| Formula | Space group | Case | Method | Remark | E_f [eV] |
|---|---|---|---|---|---|
| AgNi5Se8 | I-4m2 | neutral Ag-on-Ni antisite (6-fold site), 28-atom cell, from the pure elements | GGA-PBEsol | - | 1.53 |
| TiAu₈ | I4/mmm | neutral Au vacancy (next to 10 Au and 2 Ti), supercell of 27 atoms, under gold-rich conditions | PET-OMat-S (machine-learned potential) | - | 0.65 |
| SrAu2AgZn2 | P-3m1 | neutral Au-on-Ag antisite, 36-atom cell, from the pure elements | HSE | doubtful: it includes the strain energy of another functional's geometry | -0.21 |
| Hf₂Ti₂VN₅ | R3̄m | neutral Hf on the vanadium site, 40-atom supercell, referenced to the pure elements | PET-MAD-S 1.6 (machine-learned potential) | - | -1.35 |
| ordered In₀.₅Ga₀.₅BAs₂ | P1 | neutral Ga on the In site, 32-atom supercell, referenced to the pure elements | GGA-PBEsol | - | -0.62 |
| PdNi₅Se₈ | I4̄m2 | neutral Ni vacancy (4-fold site), 28-atom supercell, referenced to the pure elements | r²SCAN | - | 0.63 |
| Ti₂MoRh₉ | P4/mmm | neutral Rh vacancy (site 3 of 4), 48-atom supercell, referenced to the pure elements | PET-OMat-S (machine-learned potential) | - | 2.47 |
| In₃NP₂ | P3m1 | neutral N vacancy (site 2 of 2), 36-atom supercell, referenced to the pure elements | SevenNet-l3i5 (machine-learned potential) | - | 0.11 |
| TaRu₃B | Pm3̄m | neutral B vacancy, 35-atom supercell, referenced to the pure elements | GGA-PBEsol | - | -0.06 |
| Sn₂Ge₅Se₂Te₅ | Cm | neutral Ge vacancy (site 1 of 5), 42-atom supercell, referenced to the pure elements | r²SCAN | doubtful | 0.36 |
| YAlO₃ | R3̄c | neutral Al on the Y site, 40-atom supercell, referenced to the pure elements | TM | doubtful: it includes the strain energy of another functional's geometry | 3.61 |
| Cs₄BeP₂ | R3̄m | neutral Cs vacancy (16-fold site), 28-atom supercell, referenced to the pure elements | GGA-PBEsol | - | 1.59 |
| SnGe₁₁ | Pmm2 | neutral Li at an interstitial site, supercell of 24 atoms, under germanium-rich conditions | optB88-vdW | doubtful: it includes the strain energy of another functional's geometry | 0.19 |
| SrAgSi | I-4m2 | neutral Si-on-Ag antisite, 30-atom cell, from the pure elements | GGA-PBEsol | - | -0.68 |
| ordered In₀.₄Ga₀.₆P | I4̄m2 | neutral P vacancy (next to 4 Ga), 30-atom supercell, referenced to the pure elements | r²SCAN+rVV10 | - | 4.02 |
| Ti₂RhC | R3̄m | neutral Rh vacancy, 28-atom supercell, referenced to the pure elements | GGA-PBEsol | - | 2.49 |
| W2Mo2STe7 | P3m1 | neutral Te vacancy (site 6 of 7), 36-atom cell, from the pure elements | LDA | doubtful: it includes the strain energy of another functional's geometry | 2.31 |
| RbGeSbBr₆ | P312 | neutral Li at an interstitial site, 27-atom supercell, referenced to the pure elements | r²SCAN | doubtful: the cell's symmetry or starting geometry may have kept it from a lower structure | -0.89 |
| TaVMo₆ | P4/mmm | neutral vanadium on the Mo site (site 2 of 3), 32-atom supercell, referenced to the pure elements | r²SCAN+SOC | - | -0.11 |
| SrCuNiF₆ | C2 | neutral F vacancy (site 3 of 3), 27-atom supercell, referenced to the pure elements | HSE | doubtful: it includes the strain energy of another functional's geometry | 5.05 |
| ordered In₀.₃₇₅Ga₀.₆₂₅P | Amm2 | neutral Li at an interstitial site, 32-atom supercell, referenced to the pure elements | r²SCAN | - | 0.64 |
| WSTe | Cm | neutral Te on the S site (site 4 of 4), 24-atom supercell, referenced to the pure elements | r²SCAN+rVV10 | - | 1.20 |
| Sr₂Cu₄GeP₃ | P4̄m2 | neutral Cu vacancy (site 2 of 3), 40-atom supercell, referenced to the pure elements | MS-B86bl | doubtful: it includes the strain energy of another functional's geometry | 0.73 |
| ordered CdS₀.₄Se₀.₆ | I4̄m2 | neutral Cd vacancy (next to 4 S), 30-atom supercell, referenced to the pure elements | HSE | doubtful: it includes the strain energy of another functional's geometry | 5.21 |
| Zr4FeGa | P4/mcc | neutral Zr vacancy, 24-atom cell, from the pure elements | GGA-PBEsol | - | 2.93 |
| SnSi₁₁ | C222 | neutral Sn vacancy, supercell of 48 atoms, under silicon-rich conditions | GGA-PBEsol | - | 3.59 |
| Fe₂AlGe | P4/mmm | neutral Fe on the Al site, 32-atom supercell, referenced to the pure elements | MS-B86bl | doubtful: it includes the strain energy of another functional's geometry | 0.49 |
| double perovskite LiLa₂RuO₆ | - | neutral La on the Ru site, 40-atom supercell, referenced to the pure elements | GGA-PBEsol | not the ground state | -0.45 |
| VCoPt14 | P4/mmm | neutral Co-on-Pt antisite (site 3 of 5), 32-atom cell, from the pure elements | MACE-MPA-0 (machine-learned potential) | - | 0.12 |
| NaTlS₃ | Cm | neutral Tl vacancy, 30-atom supercell, referenced to the pure elements | LDA | - | 1.40 |
| Li₃LaAt₆ | C2 | neutral Li vacancy (site 3 of 3), 30-atom supercell, referenced to the pure elements | r²SCAN+D4 | doubtful: it includes the strain energy of another functional's geometry | 3.10 |
| HfSn₃O₈ | P2 | neutral Cu at an interstitial site, 24-atom supercell, referenced to the pure elements | HSE | doubtful: it includes the strain energy of another functional's geometry | 4.35 |